Simulation summary

SCAN gives Pb3SnSeTe3 (P4/mmm) a second-order elastic constant C44 of 15.67 GPa, a Hill-averaged Poisson ratio of 0.252, a v_L (polycrystal) of 3.275 km/s, a transverse acoustic velocity v_T in polycrystalline form of 1.886 km/s and a Debye temperature from elastic constants of 195.6 K.

PBEsol gives 4H-ZnS (initial structure: P63mc, variant 1) a theoretical E_g of 1.89 eV. When it is measured, the band gap is 3.85 eV (4H).